DFT results

double perovskite Sr2NdSbO6, antimony-121 Mössbauer spectra by r2SCAN -> isomer shift against InSb (Sb) 8.18 mm/s, quadrupole coupling (Sb) 0.52 mm/s, field gradient Vzz (Sb) 1.19 ×10²¹ V/m², field gradient's asymmetry (Sb) 0.98